Compound, Symmetry, System, Functional, Result, observed
FeNiB2, "Amm2, no. 38", under biaxial strain of -0.5% in the (001) plane, PBEsol, lattice constant a 2.975 Å; lattice constant b 2.841 Å; lattice constant c 7.300 Å; density 7.328 g/cm³; mean distance to the nearest neighbour 1.953 Å; shortest distance from Fe to its first shell of neighbours 2.097 Å, -
CuZnSn2O6, "R3, no. 146", at 8 GPa, PBE, lattice constant a 5.300 Å; lattice constant c 13.86 Å; density 6.830 g/cm³; mean distance to the nearest neighbour 2.029 Å; shortest distance from Sn to its first shell of neighbours 2.038 Å; longest distance from Sn to its first shell of neighbours 2.142 Å, -
α-CsPbBr3, -, -, PBEsol, lattice constant a 5.883 Å; density 4.729 g/cm³; mean distance to the nearest neighbour 3.185 Å, "a = 5.874 Å (perovskite, high-temperature form); CsPbBr3 (orthorhombic, Pnma): density = 4.86 g/cm³"
ScZnAlO4, "R3m, no. 160", under biaxial strain of -1% in the (0001) plane, PBEsol, lattice constant a 3.182 Å; lattice constant c 25.44 Å; density 4.495 g/cm³; mean distance to the nearest neighbour 1.920 Å; shortest distance from Al to its first shell of neighbours 1.837 Å; longest distance from Al to its first shell of neighbours 1.893 Å, -